crystal  space group  system  theory  density of states within about 0.4 eV of the Fermi level [states/eV per atom]
tetragonal Pt₆AuSn  P4/mmm  neutral B interstitial, periodic cell with 32 atoms  DFT-PBEsol  0.805
hexagonal Sc₅Si₃  P6₃/mcm  Sc-site Lu (15-fold site), substituted fraction x = 1/30  OFR2  0.640
NiCu2In  P4/mmm  neutral Ni-on-Cu antisite, 32-atom cell  DFT-HSE06  0.344
hexagonal CeCo₃B₂  P6/mmm  neutral Co vacancy, periodic cell with 36 atoms  DFT-PBEsol  0.863
monoclinic Sn₂GeSi  Pm  Sn-site Al (site 4 of 6), substituted fraction x = 1/12  vdW-DF3-opt1  0.149
Y2Ru3Cu  R-3m  neutral Y-on-Cu antisite, 24-atom cell  DFT (LDA)  1.033
rhombohedral Bi₄As₃  R3̄m  -  DFT-r2SCAN  0.506
tetragonal Pt₅AlSi  P4/mmm  Al-site Cd, substituted fraction x = 1/4  DFT-PBEsol  0.503